First-principles data

Within RPA@r2SCAN, InTl2 (space group I4/mmm) (remark: doubtful: it includes the strain energy of another functional's geometry) is found to have an E_form of 0.0 eV per atom. Within DFT-PBEsol, intermetallic Sr4Zn (space group Pm-3m) is found to have an E_form of 0.0 eV per atom. Pb3S2Te (space group P-3m1) was studied in PET-MAD-S 1.6 (machine-learned potential), where its E_form equals -0.6 eV per atom. P2O2Se (space group I4/mmm) was studied in DFT-HSE06, where its E_form equals -0.1 eV per atom. Within DFT-HSE06, Ag2HgCl2Br2 (space group C2) is found to have an E_form of -0.6 eV per atom. CdHg2ZnS4 (cadmium mercury zinc sulfide) (space group Cm) was studied in DFT (LDA), where its E_form equals -0.5 eV per atom. Within DFT-PBEsol, intermetallic Ba2SrCa7Zn2 (space group I4mm) is found to have an E_form of 0.0 eV per atom. Within PET-OMAD-S (machine-learned potential), K3NaC4N4 (space group Fmm2) is found to have an E_form of -0.2 eV per atom. intermetallic NbMo2Ru9 (space group P-3m1) was studied in DFT-HSE06, where its E_form equals -0.1 eV per atom. MgCd2Zn2Se5 (space group Imm2) was studied in WC, where its E_form equals -0.7 eV per atom. Within optB86b-vdW, Ag2NiSnS4 (silver nickel tin sulfide) (space group Fmm2) (remark: doubtful: it includes the strain energy of another functional's geometry) is found to have an E_form of -0.3 eV per atom. intermetallic ScAuGaAl4 (space group P4/mmm) was studied in DFT-HSE06, where its E_form equals -0.3 eV per atom. Within SG4, Ba2BiI (space group R-3m) is found to have an E_form of -1.3 eV per atom. intermetallic LaAg3Al2 (space group Cmmm) was studied in DFT-HSE06, where its E_form equals -0.4 eV per atom. Within DFT-HSE06, Ga2Al2N3P (space group P3m1) is found to have an E_form of -0.8 eV per atom. Ga3AlP2Sb2 (space group Pmm2) was studied in DFT (LDA) (remark: doubtful: it includes the strain energy of another functional's geometry), where its E_form equals -0.2 eV per atom.